Al3 Fe4 in I4/mmm, no. 139 | DFT-PBEsol | net magnetic moment: 1.07 μB per atom
Ge1 Ni1 O6 Y2 in R-3, no. 148 | DFT-PBEsol | net magnetic moment: 0.20 μB per atom
ZnRhF6 in R-3, +2.4% biaxial strain in the (0001) plane | DFT-PBEsol | net magnetic moment: 0.12 μB per atom
Fe5 Sn1 in P-3m1, no. 164 | DFT-r2SCAN | net magnetic moment: 2.19 μB per atom
TiGaO3 in R-3 | DFT-PBEsol | net magnetic moment: 0.20 μB per atom
Fe1 P1 Se1 in Pmn2₁, no. 31 | DFT-r2SCAN | net magnetic moment: 0.28 μB per atom
Au2 Gd1 Si2 in I4/mmm, no. 139 | DFT-PBEsol | net magnetic moment: 1.38 μB per atom
full-Heusler MnCo₂Al, biaxially strained by +2.4% in the (111) plane, cell otherwise fixed | AM05 | net magnetic moment: 1.01 μB per atom [experiment: unstrained MnCo2Al (Fm-3m): saturation moment per atom 1.01 μB (bulk)]
Co3 In1 Mg2 in Cmmm, no. 65, with the lattice vectors of Mg₂Rh₃In | DFT-HSE06 | net magnetic moment: 0.89 μB per atom
Zr2Co2Ag in Immm | DFT-HSE06 (remark: doubtful: it relaxed to a cell whose proportions differ from the given one's by over 8%) | net magnetic moment: 0.27 μB per atom
CuAgCoBr4 in I-4, -1.5% uniaxial strain along [110] | DFT-r2SCAN | net magnetic moment: 0.43 μB per atom
TlCoCl3 in P63/mmc, -0.8% biaxial strain in the (10-10) plane | DFT-r2SCAN | net magnetic moment: 0.60 μB per atom